Calculated properties

Calculations on Cd3SSeTe in Imm2 with PET-OMat-S (machine-learned potential) yield a formation enthalpy of -0.6 eV/atom.

Calculations on Sr$_2$VMnO$_6$ in P4/mmm, #123 with PBEsol yield a formation enthalpy of -2.7 eV/atom.

Calculations on WAsBr in P3m1, #156 with MACE-MPA-0 (machine-learned potential) (remark: doubtful: it includes the strain energy of another functional's geometry) yield a formation enthalpy of 0.1 eV/atom.

Calculations on In3AlAs3Bi in R3m with PBE (remark: doubtful: it includes the strain energy of another functional's geometry) yield a formation enthalpy of -0.1 eV/atom.

Calculations on MnFePd3Ni3 in P-4m2 with PBE yield a formation enthalpy of -0.1 eV/atom.

Calculations on FeS in P6$_3$/mmc, #194 with rev-vdW-DF2 yield a formation enthalpy of -0.4 eV/atom. Measurements on FeS (phase not stated) find a formation enthalpy of -0.4926 eV/atom (298 K).

Calculations on GeCuTe$_2$ in P4/mmm, #123 with PBE (remark: doubtful: it includes the strain energy of another functional's geometry) yield a formation enthalpy of 0.1 eV/atom.

With PBE, we obtain for MgHg3O4 in Pm (remark: doubtful: it includes the strain energy of another functional's geometry) a formation enthalpy of -0.7 eV/atom.

With PBE, we obtain for a sheet of HfZrS4 a formation enthalpy of -1.6 eV/atom.

With PBEsol, we obtain for rock-salt NbC in Fm$\bar{3}$m, #225 a formation enthalpy of -0.7 eV/atom. Measurements on it find a formation enthalpy of -33.2 kcal/mol, or -0.72 eV/atom (298 K).

With rev-vdW-DF2, we obtain for Cd$_2$ZnF$_6$ in Immm, #71 (remark: doubtful: it includes the strain energy of another functional's geometry) a formation enthalpy of -2.2 eV/atom.

With PET-MAD-S 1.6 (machine-learned potential), we obtain for Li$_9$Ge$_4$ in P6$_3$/mmc, #194 a formation enthalpy of -0.4 eV/atom.

With LDA, we obtain for rock-salt GeS in Fm-3m a formation enthalpy of -0.4 eV/atom. In the lab, GeS (orthorhombic, Pnma) shows a formation enthalpy of -69 kJ/mol.

Calculations on Sc$_2$GaAlN$_4$ in Imm2, #44 with PET-MAD-S 1.6 (machine-learned potential) yield a formation enthalpy of -1.4 eV/atom.

Calculations on DyYN$_2$ in P4/mmm, #123 with MACE-MPA-0 (machine-learned potential) yield a formation enthalpy of -1.8 eV/atom.

With SevenNet-l3i5 (machine-learned potential), we obtain for InSbTe$_3$ in Amm2, #38 a formation enthalpy of -0.1 eV/atom.

Calculations on GeSi$_3$C$_3$Sn in R3m, #160 with PET-OMAD-S (machine-learned potential) yield a formation enthalpy of 0.3 eV/atom.

Calculations on In$_2$Ga$_2$Sb$_3$As in Pmm2, #25 with LDA yield a formation enthalpy of -0.1 eV/atom.

Calculations on a nanosheet of SnMoS$_4$ with r2SCAN (remark: doubtful: it includes the strain energy of another functional's geometry) yield a formation enthalpy of -0.4 eV/atom.

Calculations on MoP in P$\bar{6}$m2, #187 with rSCAN yield a formation enthalpy of -0.7 eV/atom.

Calculations on CdZnO$_2$ in P3m1, #156 with SevenNet-l3i5 (machine-learned potential) yield a formation enthalpy of -1.2 eV/atom.

With WC, we obtain for InBeN in Cmce, #64 (remark: doubtful: it includes the strain energy of another functional's geometry) a formation enthalpy of -0.5 eV/atom.

With PET-OMAD-S (machine-learned potential), we obtain for In$_3$AlNSb$_3$ in Pmm2, #25 a formation enthalpy of 0.1 eV/atom.

Calculations on TiNbMo$_2$N$_4$ in Cm, #8 with LDA (remark: doubtful: it includes the strain energy of another functional's geometry) yield a formation enthalpy of -1.2 eV/atom.